Compound & Symmetry & Case & Method & Remark & Result \\
\hline
wurtzite GaN & P6$_3$mc, hexagonal & fluorine–indium defect pair ($\mathrm{F_{N}}$–$\mathrm{In_{Ga}}$), minimum-energy configuration at every charge state & DD-r2SCAN & not checked against measurements & relaxation volume ΔV$_{rel}$ of the 0 charge state 10.8 Å3; strain derivative of the formation energy in charge state 0 under tensile biaxial strain in the (001) plane -155 meV/%; strain derivative of the defect formation energy for uniaxial stress along [100] (tensile strain positive), charge state 0, minimum over defect orientations -89 meV/%; maximum ∂E$_{form}$/∂ε over orientations, uniaxial tension along [100] with lateral relaxation, charge state 0 12 meV/% \\
monoclinic ZrO2 & P21/c & N on O's site next to Ti on Zr's site, in its lowest form at each charge & r²SCAN & not checked against measurements & relaxation volume for q = -1, E$_F$ at the VBM -2.5 Å3; relaxation volume ΔV$_{rel}$ of the -1 charge state, Fermi energy at the conduction band edge -2.6 Å3; biaxial strain coefficient of the formation energy ((001) plane, tensile strain positive) in charge state -1, Fermi energy at the valence-band maximum 67 meV/%; formation energy strain slope, uniaxial tension ∥ [100], q = -1, E$_F$ − E$_{VBM}$ = 0 -21 meV/% \\
sapphire (Al$_2$O$_3$) & - & yttrium–zinc defect pair ($\mathrm{Y_{Al}}$–$\mathrm{Zn_{Al}}$), minimum-energy configuration at every charge state & HSEsol & not checked against measurements & relaxation volume for q = -1, E$_F$ at the VBM 18.5 Å3; relaxation volume ΔV$_{rel}$ of the -1 charge state, Fermi energy at the conduction band edge 10.6 Å3; biaxial strain coefficient of the formation energy ((001) plane, tensile strain positive) in charge state -1, Fermi energy at the valence-band maximum -639 meV/%; minimum ∂E$_{form}$/∂ε over orientations, uniaxial tension along [100] with lateral relaxation, charge state -1, Fermi level at E$_v$ -244 meV/%; maximum strain derivative of the defect formation energy over orientations, uniaxial tension along [100], charge state -1, Fermi level at the VBM -204 meV/% \\
diamond cubic Si & Fd-3m & As on Si's site next to Pt on Si's site, in its lowest form at each charge & r²SCAN & - & relaxation volume ΔV$_{rel}$ of the 0 charge state 0.6 Å3; minimum dE_f/dε over defect orientations for biaxial tensile strain in the (001) plane, charge state 0 -59 meV/%; maximum dE_f/dε over defect orientations for biaxial tensile strain in the (001) plane, charge state 0 22 meV/%; strain derivative of the defect formation energy for uniaxial stress along [110] (tensile strain positive), charge state 0, minimum over defect orientations -52 meV/%; maximum ∂E$_{form}$/∂ε over orientations, uniaxial tension along [110] with lateral relaxation, charge state 0 68 meV/% \\
wurtzite BeO & P6$_3$mc, hexagonal & boron–lithium defect pair ($\mathrm{B_{Be}}$–$\mathrm{Li_{Be}}$), minimum-energy configuration at every charge state & DD-r2SCAN & not checked against measurements & relaxation volume for q = +1, E$_F$ at the VBM 2.9 Å3; relaxation volume ΔV$_{rel}$ of the +1 charge state, Fermi energy at the conduction band edge 11.1 Å3; biaxial strain coefficient of the formation energy ((001) plane, tensile strain positive) in charge state +1, Fermi energy at the valence-band maximum -24 meV/%; minimum ∂E$_{form}$/∂ε over orientations, uniaxial tension along [100] with lateral relaxation, charge state +1, Fermi level at E$_v$ -22 meV/%; maximum strain derivative of the defect formation energy over orientations, uniaxial tension along [100], charge state +1, Fermi level at the VBM 13 meV/% \\
sphalerite ZnTe & - & substitutional nickel impurity at the zinc site ($\mathrm{Ni_{Zn}}$), minimum-energy configuration at every charge state & r²SCAN & not checked against measurements & relaxation volume ΔV$_{rel}$ of the 0 charge state -5.9 Å3; strain derivative of the formation energy in charge state 0 under tensile biaxial strain in the (001) plane 17 meV/%; strain derivative of the defect formation energy for uniaxial stress along [110] (tensile strain positive), charge state 0, minimum over defect orientations -2 meV/%; maximum ∂E$_{form}$/∂ε over orientations, uniaxial tension along [110] with lateral relaxation, charge state 0 19 meV/% \\
monoclinic HfO2 & P21/c & S on O's site next to Y on Hf's site, in its lowest form at each charge & r²SCAN & not checked against measurements & relaxation volume for q = -1, E$_F$ at the VBM 9.9 Å3; relaxation volume ΔV$_{rel}$ of the -1 charge state, Fermi energy at the conduction band edge 9.0 Å3; biaxial strain coefficient of the formation energy ((001) plane, tensile strain positive) in charge state -1, Fermi energy at the valence-band maximum -426 meV/%; formation energy strain slope, uniaxial tension ∥ [100], q = -1, E$_F$ − E$_{VBM}$ = 0 -81 meV/% \\
tungsten silicide WSi$_2$ & I4/mmm, tetragonal & $\mathrm{N_{i}}$ diffusion, rate-limiting transition state for 3D diffusion, N adjacent to 3 Si & r²SCAN & rough, from a coarse k-mesh & trace of the relaxation volume tensor 8.9 Å3 \\